Within vdW-DF2, SiH2(NHtBu)2 adsorbed on bare Ru(0001) (coverage 0.63 per nm², intact) (remark: at best metastable, as a reacted form is lower in r2SCAN+rVV10) is found to have a shortest Si-Ru bond length between adsorbate and surface of 2.45 Å.